DFT results

monoclinic Ag₂ZnSiO₄ (No. 7), +1.6% biaxial strain in the (001) plane, other dimensions held / PBEsol / electron effective mass m* 0.30 m0
tetragonal Ti₄AgAl₅ (No. 123) / MACE-MPA-0 (machine-learned potential) / cell volume per atom 16.1 Å³/atom
Ti2PdNi3Al2 (P3m1), +2% uniaxial strain along [1-100] / r2SCAN / mean transverse strain ε_trans -0.586 %
FeO (I4/mmm), on the lattice of FeN / r2SCAN / magnetic moment per atom 0.00 μB/atom